Formula; Case; Theory; Remark; Franck–Condon energy E_FC in final charge state +3, from the ground-state geometry of initial charge state +2 [eV]; Franck–Condon energy E_FC in final charge state +2, from the ground-state geometry of initial charge state +3 [eV]
β-silicon nitride; Ge-for-N substitution (GeN), N site surrounded by 3 Si atoms averaging 1.73 Å away, m_tot(q = +3) = 0 μB, m_tot(q = +2) = 1 μB, q = +3 not in its ground-state configuration; DD-r2SCAN; "a lower electronic state was found; one charge is never the lowest (negative U); such values missed their lab check"; 1.29; 1.88